intermetallic BaAuAl3 (Cmcm, no. 63); r²SCAN; bulk modulus 65 GPa
Rb3Ag2PdF9 (P-3m1); r²SCAN; resistivity times mean free path along worst axis 63.0 ×10⁻¹⁶ Ω m²; spin polarisation of current 100 %
scandium rhodium boride (ScRhB4) (Cmmm, no. 65); r²SCAN; elastic constant (C11) 534 GPa; elastic constant (C12) 102 GPa; elastic constant (C13) 109 GPa; elastic constant (C22) 499 GPa; elastic constant (C23) 125 GPa; elastic constant (C33) 420 GPa
potassium niobium oxide (KNb4O6) (P4/mmm, no. 123); r²SCAN; shear modulus 107 GPa; Young's modulus 272 GPa; Poisson ratio 0.27; density 5.93 g/cm³; hydrostatic bulk modulus 194 GPa; universal anisotropy index 0.73
C7HClKNO4 (P21/c); r2SCAN+rVV10; formation energy -0.57 eV/atom
intermetallic Ag2GaAl (R3m, no. 160); r²SCAN; field gradient Vzz (Ga) -4.01 ×10²¹ V/m²; field gradient's asymmetry (Ga) 0.06; quadrupole coupling size (Ga) 16.6 MHz; highest NQR line (Ga) 8.30 MHz; field gradient Vzz (Al) -1.10 ×10²¹ V/m²; field gradient's asymmetry (Al) 0.04
W2K4OCl10 (I4/mmm, no. 139); r2SCAN+U+rVV10 shifted to the HSE06 gap; refractive index at long wavelengths 2.02; electronic permittivity 4.09; birefringence at long wavelengths 0.624; birefringence at 589 nm 0.605; onset of direct absorption at 1 per μm 1.81 eV; calculated onset above band gap 0.00 eV
magnesium chromium telluride (MgCr2Te4) (Fd-3m, no. 227); r2SCAN+rVV10; energy above hull 16 meV/atom; cohesive energy 3.36 eV/atom; density 5.48 g/cm³; formation energy with spin-orbit coupling -0.594 eV/atom